Computed values

Q: What does HSE give for Be on Ga's site next to Zn on Ga's site in wurtzite GaN (P63mc) (charge -1, spin 1/2, about C1 symmetry, nucleus: N with 1 Be at 1.83 Å and 3 Ga at 1.94 to 1.95 Å, 2.82 Å from the atom with the most spin)?
A: The ¹⁴N principal hyperfine coupling constant (smallest in magnitude) is 7.55 MHz, the nitrogen-14 hyperfine interaction tensor eigenvalue with the middle absolute value is 7.61 MHz, the principal ¹⁴N hyperfine coupling constant of largest magnitude is 19.3 MHz and the core spin-polarisation contribution to the ¹⁴N Fermi contact term is -3.76 MHz.

Task: estimate the HSE result for Ge at the Al position paired with Mg at the Al position in wurtzite aluminum nitride (charge -1, spin 1/2, about C1 symmetry, nucleus: N with 3 Al at 1.87 to 1.89 Å and 1 Ge at 2.00 Å, 2.0 Å from the atom with the most spin) (remark: this charge is never the stable one).
Answer: ¹⁴N principal hyperfine coupling constant (smallest in magnitude) 65.2 MHz, nitrogen-14 hyperfine interaction tensor eigenvalue with the middle absolute value 65.5 MHz, principal ¹⁴N hyperfine coupling constant of largest magnitude 81.2 MHz and core spin-polarisation contribution to the ¹⁴N Fermi contact term -4.10 MHz